Computed values

formula; symmetry; case; functional; result; measured
ordered InAs0.2Sb0.8; R3m, rhombohedral; (0001) biaxial strain, ε = +1.5%; DFT-PBEsol; calculated band gap 0.00 eV; -
RuAsSe; P21/c, monoclinic; -; DFT-HSE06; calculated band gap 1.32 eV; -
C2H10N2Te5; P21212, orthorhombic; -; rVV10; volume 15.4 Å³/atom; -
B1 niobium carbide; -; -; DFT-r2SCAN; "lattice constant a 4.482 Å; density 7.741 g/cm³; mean distance to the nearest neighbour 2.241 Å; shortest distance from Nb to its first shell of neighbours 2.241 Å; longest distance from Nb to its first shell of neighbours 2.241 Å"; a = 4.461 Å (γ, fcc (rock-salt)), density 7.82 g/cm³ (face-centred cubic)
Ti2ScPbBa2O9; P-3m1, trigonal; -; HSEsol; volume 12.6 Å³/atom; -
Ga13C2; R-3m, rhombohedral; -; PET-OMat-S (machine-learned potential); formation energy 0.19 eV/atom; -
barium hexafluorostannate; Fm-3m, cubic; biaxially strained by +1.6% in the (111) plane, cell otherwise fixed; G0W0+BSE; "binding energy of the lowest direct exciton 3.382 eV; energy of the lowest bright exciton 7.726 eV; refractive index at 589 nm with excitons 1.346"; -
NiHfSi2; Pmn21, orthorhombic; using the NiPtSi2 cell parameters; DFT (LDA); density of states within about 0.2 eV of the Fermi level 0.304 states/eV per atom; -
ZnCd3S2Te2; R3m, rhombohedral; (0001) biaxial strain, ε = -1%; DFT (LDA); calculated band gap 0.00 eV; -
V2TiSrO8; P-3, trigonal; using the SrGeV2O8 cell parameters; DFT-r2SCAN; "mean distance to the nearest neighbour 1.798 Å; mean distance from the Ti site to its 6 nearest neighbours 1.934 Å"; -
Hf2TiO; Cc; -; MACE-MPA-0 (machine-learned potential); "shear modulus (Hill average) 54.59 GPa; Young's modulus (Hill average) 147.4 GPa; Poisson's ratio (Hill average) 0.350; longitudinal speed of sound in a polycrystal 4.671 km/s; transverse speed of sound in a polycrystal 2.244 km/s; elastic Debye temperature 297.4 K"; -
Nb2SSeTe2; P3m1, trigonal; -; BEEF-vdW; calculated band gap 0.00 eV; -